Calculations on the (113) twin boundary in C54 TiSi₂ decorated with C interstitials (solute coverage 1.4 nm⁻², axes a < b < c) with DFT (PBEsol) (remark: not checked against measurements) yield a segregation energy relative to the equivalent site in bulk TiSi₂ (negative if bound), most stable site of -1.82 eV.